First-principles data

OsBiSe [No. 14] | DFT-r2SCAN | Se 4p electron count per atom (filled states): 4.2 | VBM-referenced center of mass of the occupied Se 4p partial DOS: -4.56 eV
C10H6CuN4NiS4 [No. 131] | r2SCAN+rVV10 | spacing between the uppermost valence band and the next one of like spin: 0.11 eV